HSE06 predicts that an O vacancy with added F near the interface of amorphous Al2O3 on amorphous In3GaZn2O8 (0.4 Å into the amorphous Al2O3 from interface 2) (remark: one site in one model; shallow levels aren't counted; includes a wider rearrangement of the stack) has an only stable charge state within the gap of amorphous In3GaZn2O8 of 1 e.
r²SCAN predicts that V_O with added Cl near the a-HfO2/a-In3GaZn2O8 interface (0.1 Å into the a-HfO2 from interface 1) (remark: one site in one model; shallow levels aren't counted) has an only stable charge state within the gap of amorphous In3GaZn2O8 of 1 e.